First-principles data

- HfZrRh4 [F-43m]: MACE-MPA-0 (machine-learned potential) lowest optical phonon at the zone centre (negative if imaginary) -61.03 cm⁻¹
- In3Al3Sb2As4 [No. 156], 3 GPa: PBEsol lowest optical phonon at the zone centre (negative if imaginary) 27.23 cm⁻¹